DFT results

GGA-PBEsol predicts that Sn2NiCu2Ag3 (Pmm2) (biaxial ε_∥ = -1%, (010) plane) has a largest Ni–ligand distance in the first coordination shell of 2.897 Å and a strain perpendicular to the (010) plane of 1.180 %. GGA-PBEsol predicts that NiPtV (Pmmm) (biaxial ε_∥ = -1.5%, (001) plane) has a largest Ni–ligand distance in the first coordination shell of 2.814 Å and a strain perpendicular to the (001) plane of 1.227 %. GGA-PBE gives Ni7PdGe7Si (Pm) (biaxial ε_∥ = -0.8%, (001) plane) a largest Ni–ligand distance in the first coordination shell of 2.934 Å and a strain perpendicular to the (001) plane of 0.884 %. GGA-PBEsol gives SnNiAg2 (Pmm2) (biaxial ε_∥ = +3%, (001) plane) a largest Ni–ligand distance in the first coordination shell of 3.092 Å and a strain perpendicular to the (001) plane of -3.849 %. LDA gives Ni4SiGe3 (Pmn21) a largest Ni–ligand distance in the first coordination shell of 2.802 Å. LDA predicts that Sn2Cu3Ni3 (Pmm2) (biaxial ε_∥ = +1.2%, (001) plane) has a largest Ni–ligand distance in the first coordination shell of 2.696 Å and a strain perpendicular to the (001) plane of -1.468 %. GGA-PBEsol gives SnAuNi2 (Cmcm) (biaxial ε_∥ = -2.4%, (001) plane) a largest Ni–ligand distance in the first coordination shell of 2.853 Å and a strain perpendicular to the (001) plane of 2.547 %. GGA-PBEsol gives NiPdPtFe (P2/m) (+4.5% uniaxial strain parallel to [100]) a largest Ni–ligand distance in the first coordination shell of 2.704 Å and an average lateral strain of -1.202 %.